DFT results

formula, system, theory, remark, result
amorphous SiO2 with 4.1 OH per nm², "reaction O-H* + O-WCl5* → (O)2WCl4* + HCl (later ligand exchange; following O-H* + WCl6 → O-WCl5* + HCl; the grafted W is bonded to one O of the surface), 1.45 nm² cell", r2SCAN+rVV10, one patch of a glass that a learned potential made, transition-state interatomic distance of the H–Cl bond made in the reaction 1.72 Å; transition-state interatomic distance of the W–O bond made in the reaction 2.29 Å; TS bond length of the O–H bond that is cleaved 1.06 Å; TS bond length of the W–Cl bond that is cleaved 3.34 Å; lower bound on the imaginary vibrational wavenumber of the transition state 84 cm⁻¹
Cl-covered Ge(001)-2×1, "reaction H(g) + Cl* → HCl(g) (abstraction by a radical) at a surface Sn atom next to Ge, 2.56 nm² simulation cell", r2SCAN+rVV10, -, transition-state interatomic distance of the H–Cl bond made in the reaction 2.11 Å; TS bond length of the Sn–Cl bond that is cleaved 2.36 Å; lower bound on the imaginary vibrational wavenumber of the transition state 332 cm⁻¹